Simulation summary

formula, space group, case, functional, result
CoAgCu, No. 156, "-4.5% (0001) biaxial strain, out-of-plane dimension fixed", GGA-PBEsol, mean density of states in a window of roughly ±0.4 eV centred on EF 0.762 states/eV per atom; maximum local spin moment 1.661 Bohr magnetons; strain energy Es 86.42 meV/atom
W3MoS2Te6, No. 6, pressure: 1 GPa, DFT-LDA, mean density of states in a window of roughly ±0.4 eV centred on EF 0.324 states/eV per atom